r2SCAN meta-GGA gives CuIn5S8 in F-43m a total (electronic + ionic) dielectric constant of 13. r2SCAN meta-GGA gives LiReO4 in P2/c a ρ_calc of 6.48 g/cm^3, a ΔE vs. competing phases of 47 meV/atom and an E_coh of 5.36 eV/atom. Measurements on LiReO4 (phase not stated) find a density of 4.61 g/cm³.